Simulation summary

Ba2BiNbO6 (space group C2/m) (+0.8% uniaxial strain along [001]) was studied in G0W0+BSE, where its refractive index at 589 nm with excitons equals 2.588.

SrMg2O3 (space group Immm, orthorhombic) (lattice parameters set to BaMg2O3 values) was studied in HSE06+BSE, where its refractive index at 589 nm with excitons equals 1.970.

LaCuS2 (space group P3m1, trigonal) (at a pressure of 3 GPa) was studied in HSE06+BSE, where its refractive index at 589 nm with excitons equals 3.284.

Within HSE06+BSE, Rb2CaThO4 (space group P2/m, monoclinic) is found to have a refractive index at 589 nm with excitons of 1.964.

HfSnO4 (space group C2/c, monoclinic) (-0.75% biaxial strain parallel to (100)) was studied in HSE06+BSE, where its refractive index at 589 nm with excitons equals 2.193.

ZrGeO4 (space group Cmmm) (-2.25% uniaxial strain along [100]) was studied in HSE06+BSE, where its refractive index at 589 nm with excitons equals 2.136.

Within HSE06+BSE, ZnAlNO (space group Pmc21, orthorhombic) is found to have a refractive index at 589 nm with excitons of 2.122.

Within HSE06+BSE, monoclinic Ba2BiTaO6 (-1% [001] uniaxial strain) is found to have a refractive index at 589 nm with excitons of 2.450.

Mg6GeO8 (space group Fm-3m, cubic) (at a pressure of 6 GPa) was studied in G0W0+BSE, where its refractive index at 589 nm with excitons equals 1.732.

Within HSE06+BSE, α-CdSO4 (at a pressure of 2 GPa) is found to have a refractive index at 589 nm with excitons of 1.816.

ZnAl2O4 spinel ((001)-plane biaxial strain: -1.5%, cell clamped out of plane) was studied in HSE06+BSE, where its refractive index at 589 nm with excitons equals 1.821. When unstrained ZnAl2O4 (spinel, Fd-3m) is measured, the refractive index is 1.79 (at 589 nm, mineral gahnite).

Within HSE06+BSE, Ba2CaS3 (space group P-3m1, trigonal) is found to have a refractive index at 589 nm with excitons of 2.441.